Calculated properties

| formula | system | method | remark | result |
|---|---|---|---|---|
| O vacancy complexed with added fluorine near the interface of a GeO₂ film with its Ge(001) substrate | 0.4 Å into the amorphous GeO2 from interface 1 | HISS | one site in one model; a metastable level in HSE06; the same calculation in HSE06 missed its lab check | transition level above valence band of Ge (+1/0) 0.88 eV; transition level above valence band of Ge (0/-1) 0.74 eV |
| substitutional B on a threefold-coordinated Ge site with three Ge neighbors near the HfO₂/Ge(001) interface | 0.6 Å into the Ge from interface 2, the lower (001) face of Ge against HfO2 | TASK | one site in one model; one charge is only metastable; the same calculation in HSE06 missed its lab check | transition level above valence band of Ge (-1/-2) 1.08 eV |
| O interstitial near the Al₂O₃–Ge(001) interface | 1.5 Å into the Ge from interface 2, the lower (001) face of Ge against Al2O3, bonded to 2 Ge at charge 0, bonded to 1 Al + 2 Ge at charge -2 | TASK | one site in one model; one charge is only metastable; not converged with the cell's size; the same calculation in HSE06 missed its lab check | transition level above valence band of Ge (0/-1) 1.25 eV; transition level above valence band of Ge (0/-2) 0.89 eV |